According to PET-OMat-S (machine-learned potential), Ti4AlC2N3 in R3m has a modulus of rigidity (Hill average) of 167.8 GPa, a Young's modulus (Voigt–Reuss–Hill average) of 411.1 GPa, an elastic tensor component C11 of 470.5 GPa, an elastic tensor component C12 of 138.1 GPa, an elastic tensor component C13 of 132.7 GPa and an elastic tensor component C33 of 498.1 GPa.
According to SevenNet-l3i5 (machine-learned potential), tetragonal Ta5W4Al in No. 123 has a modulus of rigidity (Hill average) of 59.04 GPa, a Young's modulus (Voigt–Reuss–Hill average) of 163.9 GPa, an elastic tensor component C11 of 299.1 GPa, an elastic tensor component C12 of 223.2 GPa, an elastic tensor component C13 of 217.2 GPa and an elastic tensor component C33 of 289.5 GPa.
At the DFT-PBEsol level, GaSb in F-43m (on the lattice of InSb) shows a modulus of rigidity (Hill average) of 22.51 GPa, a Young's modulus (Voigt–Reuss–Hill average) of 48.14 GPa, an elastic tensor component C11 of 43.51 GPa, an elastic tensor component C12 of 6.20 GPa, an elastic tensor component C44 of 25.52 GPa and a Voigt-Reuss-Hill Poisson ratio ν_VRH of 0.070. Measurements on unstrained GaSb (cubic, F-43m) find a Young's modulus of 76 GPa (298 K). Measurements on unstrained GaSb (sphalerite, F-43m) find a Poisson's ratio of 0.3. Measurements on unstrained GaSb (zincblende, F-43m) find a shear modulus of 35.4 GPa (isotropic polycrystal average).
At the PET-OMat-S+D3(BJ) (machine-learned potential) level, tetragonal Zn5In2S8 in No. 119 shows a modulus of rigidity (Hill average) of 26.97 GPa, a Young's modulus (Voigt–Reuss–Hill average) of 69.93 GPa, an elastic tensor component C11 of 101.5 GPa, an elastic tensor component C12 of 23.61 GPa, an elastic tensor component C13 of 46.61 GPa and an elastic tensor component C33 of 79.00 GPa.
According to PET-OMat-S (machine-learned potential), Pd3Co7 in C2/m has a modulus of rigidity (Hill average) of 80.90 GPa, a Young's modulus (Voigt–Reuss–Hill average) of 209.0 GPa, a Voigt-Reuss-Hill Poisson ratio ν_VRH of 0.292, a polycrystalline longitudinal sound velocity of 5.288 km/s, a polycrystalline transverse sound velocity of 2.867 km/s and a Debye temperature (elastic) of 412.1 K.
At the GFN1-xTB (tight binding) level, triclinic Ag2ZnBr2I2 in No. 1 shows a modulus of rigidity (Hill average) of 6.22 GPa, a Young's modulus (Voigt–Reuss–Hill average) of 16.18 GPa, a Voigt-Reuss-Hill Poisson ratio ν_VRH of 0.301, a polycrystalline longitudinal sound velocity of 2.115 km/s and a polycrystalline transverse sound velocity of 1.129 km/s.
According to DFT-PBEsol, rhombohedral ZnAlSbSe in No. 160 (same cell size and shape as CdAlSbSe) (remark: doubtful: a control may not isolate what it is meant to, or may not be quite as described) has a modulus of rigidity (Hill average) of 24.85 GPa, a Young's modulus (Voigt–Reuss–Hill average) of 60.13 GPa, an elastic tensor component C11 of 68.38 GPa, an elastic tensor component C12 of 18.22 GPa, an elastic tensor component C13 of 13.76 GPa and an elastic tensor component C44 of 22.40 GPa.
According to PET-OMat-S (machine-learned potential), SnGe5SeTe5 in Cm has a modulus of rigidity (Hill average) of 18.35 GPa, a Young's modulus (Voigt–Reuss–Hill average) of 45.81 GPa, a Voigt-Reuss-Hill Poisson ratio ν_VRH of 0.248, a polycrystalline longitudinal sound velocity of 3.071 km/s, a polycrystalline transverse sound velocity of 1.778 km/s and a Debye temperature (elastic) of 192.2 K.
According to PET-OMAD-S (machine-learned potential), orthorhombic Zr3Ga3Al2 in No. 47 has a modulus of rigidity (Hill average) of 60.23 GPa, a Young's modulus (Voigt–Reuss–Hill average) of 149.8 GPa, a Voigt-Reuss-Hill Poisson ratio ν_VRH of 0.243, a polycrystalline longitudinal sound velocity of 5.315 km/s, a polycrystalline transverse sound velocity of 3.096 km/s and a Debye temperature (elastic) of 392.1 K.
At the DFT-PBEsol level, CdHg2ZnTe4 in P-4m2 shows a modulus of rigidity (Hill average) of 15.51 GPa, a Young's modulus (Voigt–Reuss–Hill average) of 41.57 GPa, an elastic tensor component C11 of 67.72 GPa, an elastic tensor component C12 of 25.21 GPa, an elastic tensor component C13 of 37.04 GPa and an elastic tensor component C33 of 56.07 GPa.
According to MACE-MPA-0 (machine-learned potential), tetragonal Cu6Fe2ZrS8 in No. 115 (remark: not the ground state) has a modulus of rigidity (Hill average) of 22.50 GPa, a Young's modulus (Voigt–Reuss–Hill average) of 60.54 GPa, an elastic tensor component C11 of 102.8 GPa, an elastic tensor component C12 of 43.62 GPa, an elastic tensor component C13 of 52.64 GPa and an elastic tensor component C33 of 84.14 GPa.
According to PET-OMAD-S (machine-learned potential), Sc2NbSb in Ama2 has a modulus of rigidity (Hill average) of 25.59 GPa, a Young's modulus (Voigt–Reuss–Hill average) of 70.00 GPa, a Voigt-Reuss-Hill Poisson ratio ν_VRH of 0.368, a polycrystalline longitudinal sound velocity of 4.406 km/s, a polycrystalline transverse sound velocity of 2.016 km/s and a Debye temperature (elastic) of 248.9 K.
According to PET-OMat-S (machine-learned potential), tetragonal Nb5MoSi2 in No. 115 has a modulus of rigidity (Hill average) of 75.02 GPa, a Young's modulus (Voigt–Reuss–Hill average) of 197.4 GPa, an elastic tensor component C11 of 278.5 GPa, an elastic tensor component C12 of 131.5 GPa, an elastic tensor component C13 of 120.3 GPa and an elastic tensor component C33 of 305.0 GPa.
At the SG4 level, trigonal ordered HgBe2Se1.5Te1.5 in No. 156 shows a modulus of rigidity (Hill average) of 25.38 GPa, a Young's modulus (Voigt–Reuss–Hill average) of 66.31 GPa, an elastic tensor component C11 of 86.72 GPa, an elastic tensor component C12 of 35.61 GPa, an elastic tensor component C13 of 37.69 GPa and an elastic tensor component C33 of 126.8 GPa.
According to Stillinger-Weber (force field), Hg5Se3Te2 in Imm2 has a modulus of rigidity (Hill average) of 16.61 GPa, a Young's modulus (Voigt–Reuss–Hill average) of 44.62 GPa, a Voigt-Reuss-Hill Poisson ratio ν_VRH of 0.343, a polycrystalline longitudinal sound velocity of 2.912 km/s, a polycrystalline transverse sound velocity of 1.423 km/s and a Debye temperature (elastic) of 152.7 K.
At the EAM (force field) level, hexagonal MoNi5 in No. 189 shows a modulus of rigidity (Hill average) of 48.53 GPa, a Young's modulus (Voigt–Reuss–Hill average) of 131.5 GPa, an elastic tensor component C11 of 245.5 GPa, an elastic tensor component C12 of 160.0 GPa, an elastic tensor component C13 of 74.04 GPa and an elastic tensor component C33 of 258.4 GPa.
According to SevenNet-l3i5 (machine-learned potential), monoclinic Ce2LiCuO2S2 in No. 11 has a modulus of rigidity (Hill average) of 34.49 GPa, a Young's modulus (Voigt–Reuss–Hill average) of 88.86 GPa, a Voigt-Reuss-Hill Poisson ratio ν_VRH of 0.288, a polycrystalline longitudinal sound velocity of 4.551 km/s, a polycrystalline transverse sound velocity of 2.482 km/s and a Debye temperature (elastic) of 323.3 K.
According to PET-OMat-S (machine-learned potential), NbAu in P4/mmm has a modulus of rigidity (Hill average) of 69.76 GPa, a Young's modulus (Voigt–Reuss–Hill average) of 184.7 GPa, an elastic tensor component C11 of 243.5 GPa, an elastic tensor component C12 of 132.3 GPa, an elastic tensor component C13 of 139.2 GPa and an elastic tensor component C33 of 263.7 GPa.
At the PET-MAD-S 1.6+D3(BJ) (machine-learned potential) level, trigonal silicon diselenide in No. 164 shows a modulus of rigidity (Hill average) of 25.32 GPa, a Young's modulus (Voigt–Reuss–Hill average) of 62.85 GPa, a ΔE (vs. I-42d phase) of 107.9 meV/atom and a Voigt-Reuss-Hill Poisson ratio ν_VRH of 0.241.
At the PET-OMat-S (machine-learned potential) level, rhombohedral ZrTaCr2C4 in No. 166 shows a modulus of rigidity (Hill average) of 132.6 GPa, a Young's modulus (Voigt–Reuss–Hill average) of 327.8 GPa, an elastic tensor component C11 of 378.6 GPa, an elastic tensor component C12 of 132.6 GPa, an elastic tensor component C13 of 119.6 GPa and an elastic tensor component C33 of 363.4 GPa.
According to PET-OMat-S (machine-learned potential), monoclinic Ca3MgZn2N2Bi2 in No. 6 (remark: doubtful: it relaxed to a cell whose proportions differ from the given one's by over 8%) has a modulus of rigidity (Hill average) of 18.37 GPa, a Young's modulus (Voigt–Reuss–Hill average) of 47.89 GPa, a Voigt-Reuss-Hill Poisson ratio ν_VRH of 0.304, a polycrystalline longitudinal sound velocity of 3.456 km/s, a polycrystalline transverse sound velocity of 1.835 km/s and a Debye temperature (elastic) of 218.0 K.
According to PET-OMat-S (machine-learned potential), tetragonal LuRh2Ni in No. 123 has a modulus of rigidity (Hill average) of 65.04 GPa, a Young's modulus (Voigt–Reuss–Hill average) of 171.2 GPa, an elastic tensor component C11 of 209.2 GPa, an elastic tensor component C12 of 112.7 GPa, an elastic tensor component C13 of 137.4 GPa and an elastic tensor component C33 of 206.8 GPa.
At the MACE-MPA-0 (machine-learned potential) level, tetragonal ordered Sr0.8Ca0.2O in No. 87 shows a modulus of rigidity (Hill average) of 58.85 GPa, a Young's modulus (Voigt–Reuss–Hill average) of 144.3 GPa, an elastic tensor component C11 of 169.1 GPa, an elastic tensor component C12 of 48.56 GPa, an elastic tensor component C13 of 46.25 GPa and an elastic tensor component C33 of 170.7 GPa.
According to PET-OMat-S (machine-learned potential), KSnH in P21/m has a modulus of rigidity (Hill average) of 7.75 GPa, a Young's modulus (Voigt–Reuss–Hill average) of 19.41 GPa, a Voigt-Reuss-Hill Poisson ratio ν_VRH of 0.253, a polycrystalline longitudinal sound velocity of 2.760 km/s, a polycrystalline transverse sound velocity of 1.587 km/s and a Debye temperature (elastic) of 171.6 K.
According to MACE-MPA-0 (machine-learned potential), tetragonal ordered Ti4Mo0.5W0.5Co3 in No. 139 has a modulus of rigidity (Hill average) of 49.54 GPa, a Young's modulus (Voigt–Reuss–Hill average) of 135.3 GPa, an elastic tensor component C11 of 241.1 GPa, an elastic tensor component C12 of 150.4 GPa, an elastic tensor component C13 of 123.2 GPa and an elastic tensor component C33 of 239.7 GPa.
At the DFT-PBEsol level, cubic HfVF6 in No. 225 shows a modulus of rigidity (Hill average) of 36.18 GPa, a Young's modulus (Voigt–Reuss–Hill average) of 95.53 GPa, an elastic tensor component C11 of 238.7 GPa, an elastic tensor component C12 of 13.40 GPa, an elastic tensor component C44 of 12.70 GPa and a maximum local spin moment of 2.619 μ_B.
According to MACE-MPA-0 (machine-learned potential), tetragonal LiNbPt2 in No. 123 has a modulus of rigidity (Hill average) of 70.00 GPa, a Young's modulus (Voigt–Reuss–Hill average) of 178.2 GPa, an elastic tensor component C11 of 236.8 GPa, an elastic tensor component C12 of 85.71 GPa, an elastic tensor component C13 of 93.85 GPa and an elastic tensor component C33 of 167.4 GPa.
At the DFT-PBEsol level, Mg3Y2LuN3O3 in C2/m (on the lattice of Mg3LuSc2N3O3) shows a modulus of rigidity (Hill average) of 155.8 GPa, a Young's modulus (Voigt–Reuss–Hill average) of 388.4 GPa, a Voigt-Reuss-Hill Poisson ratio ν_VRH of 0.246, a polycrystalline longitudinal sound velocity of 8.407 km/s and a polycrystalline transverse sound velocity of 4.877 km/s.
At the PET-OMat-S (machine-learned potential) level, CoPSe in P21/c shows a modulus of rigidity (Hill average) of 93.83 GPa, a Young's modulus (Voigt–Reuss–Hill average) of 228.3 GPa, a Voigt-Reuss-Hill Poisson ratio ν_VRH of 0.216, a polycrystalline longitudinal sound velocity of 6.464 km/s, a polycrystalline transverse sound velocity of 3.888 km/s and a Debye temperature (elastic) of 518.4 K.
At the PET-MAD-S 1.6 (machine-learned potential) level, orthorhombic PbSr2RhO5 in No. 71 shows a modulus of rigidity (Hill average) of 38.00 GPa, a Young's modulus (Voigt–Reuss–Hill average) of 102.6 GPa, a Voigt-Reuss-Hill Poisson ratio ν_VRH of 0.350, a polycrystalline longitudinal sound velocity of 4.828 km/s, a polycrystalline transverse sound velocity of 2.317 km/s and a Debye temperature (elastic) of 316.4 K.
At the SevenNet-0 (machine-learned potential) level, monoclinic Ga6PAs5 in No. 5 shows a modulus of rigidity (Hill average) of 28.08 GPa, a Young's modulus (Voigt–Reuss–Hill average) of 73.21 GPa, a Voigt-Reuss-Hill Poisson ratio ν_VRH of 0.303, a Vickers hardness (empirical model) of 4.240 GPa, a polycrystalline longitudinal sound velocity of 4.502 km/s and a polycrystalline transverse sound velocity of 2.391 km/s.
At the PET-OMAD-S (machine-learned potential) level, Li2Nb2Se3S in P3m1 shows a modulus of rigidity (Hill average) of 44.37 GPa, a Young's modulus (Voigt–Reuss–Hill average) of 110.0 GPa, an elastic tensor component C11 of 151.3 GPa, an elastic tensor component C12 of 51.90 GPa, an elastic tensor component C13 of 35.45 GPa and an elastic tensor component C33 of 101.8 GPa.